DFT results

According to DFT-HSE06, MnPd5As (space group P4/mmm) has an electronic density of states near the Fermi level (within about 0.4 eV) of 0.230 states/eV per atom, a spin polarisation near the Fermi level of 21.60 % and a largest atomic spin magnetic moment of 4.521 μB.
At the DFT-PBEsol level, Ga_{Sn} in strontium orthostannate (space group Cmce) (substitution level 1/4) shows a net spin magnetisation per cell of 1 μB and a largest atomic spin magnetic moment of 0.176 μB.
At the B3LYP level, Zr_{Cu} in Cu2CdSiS4 (space group Pmn21) (25% Zr doping) (remark: doubtful: a hybrid seldom loses a moment, so this one has probably kept a false state from its start) shows a computed max. energy gap near E_F of 0.422 eV, a computed HOMO-LUMO gap of 0.000 eV, a net spin magnetisation per cell of 0.000 μB and a largest atomic spin magnetic moment of 0.000 μB. Experimentally, undoped Cu2CdSiS4 (orthorhombic, Pmn21) has a band gap of 2.45 eV.
According to DFT-PBEsol, HfPd2Cu (space group Pmmn) has a Debye temperature from elastic constants of 308.8 K.